GGA-PBEsol gives adsorbed F* on the (0001) facet of hexagonal Ru (ruthenium metal) (P63/mmc) (unreconstructed, with the B step (close-packed, with a triangular microfacet), on the vicinal (01-19) surface with terraces 10.5 Å wide on average, between A and B steps in turn, one F per 8.1 Å of step, with F in the terrace's middle, in an fcc hollow, bonded to 3 Ru of the terrace) a height above the unrelaxed terrace of 1.57 Å and a shortest F-Ru distance of 2.23 Å.
LAK on r²SCAN geometries gives an O atom (bonded to 1 In, 1 Ga and 1 Zn; to 1 In, 1 Ga and 2 Zn without the defect; 2.65 Å from the defect) at interstitial H (charge +1; as a hydroxyl; nearest metals Zn at 2.5 Å, In at 2.6 Å, Zn at 2.6 Å, Ga at 2.7 Å and Zn at 2.9 Å) in amorphous InGaZnO4 with a low mass density of 5.53 g cm⁻³ (remark: such values missed their lab check; a learned potential made the glass; the structure isn't a minimum in HSE06; includes a lasting rearrangement of the glass) a quadrupole coupling C_Q of ¹⁷O of 4.91 MHz.
r²SCAN on HSE06 geometries gives a carbon substitutional on nitrogen in orthorhombic Si2N2O (disilicon dinitride oxide) (Cmc21) (charge 0, spin 1/2, about C1 symmetry, nucleus: Si with 1 O at 1.62 Å and 3 N at 1.71 to 1.73 Å, 4.42 Å from the atom with the most spin) (remark: the isotropic part lacks core polarization) an isotropic ²⁹Si hyperfine coupling a of -5.88 MHz and an axial ²⁹Si hyperfine coupling b (A∥ = a + 2b) of -0.62 MHz.
r²SCAN gives a-In-Ga-Zn-O (In:Ga:Zn = 1:3:6) containing an O_i defect (charge -2, as an oxide ion, with O bonded to Ga at 1.84 Å, Zn at 1.98 Å, Ga at 2.00 Å, Zn at 2.48 Å) (remark: a learned potential made the glass) a highest harmonic wavenumber of the defect's atoms, with the host held of 611 cm-1 and a Bader charge of that O of -1.32 e.
HSE06-D3(BJ)//r²SCAN+rVV10 predicts that the reaction O-H* + InMe3 → O-InMe2* + CH4 (first ligand exchange) on hydroxylated ZnO (wurtzite) (0001), 5.6 bridging OH/nm^2 (1.08 nm² cell) (remark: r2SCAN+rVV10 missed its lab check on barriers; the polar slab has an unscreened field) has an activation barrier (from the adsorbed state) of 0.85 eV, a transition-state energy (relative to the separated reactants) of -0.60 eV and a reverse barrier (from the adsorbed products) of 1.64 eV.
r²SCAN+rVV10 predicts that layered hexagonal Ga0.75Sc0.25N kept flat, O substituting on 6.25% of the anion sites, with vacancies on 2.08% of the cation sites compensating (stress-free, one quasi-random Ga35Sc12N45O3 cell) (remark: not checked against measurements) has an energy relative to the wurtzite phase of 243.5 meV per formula unit.
DLPNO-CCSD(T)/CBS//B3LYP-D4 plus ωB97M-V/SMD solvation with no outer waters gives the conversion of [WO2F2(H2O)2] to [WOF3(OH)(H2O)] in water with uptake of HF and release of H2O (remark: not checked against measurements, and ωB97M-V/SMD's mean absolute error on binding constants is 8.1 log units) a log10 of the equilibrium constant at 25 °C of -0.8.
r²SCAN gives C on O's site in alpha-quartz SiO2 (P3221) (charge +2, atom: C with 1 O at 1.28 Å and 2 Si at 1.93 to 1.95 Å, part of the defect) a Bader charge of C (ground state) of -0.18 e.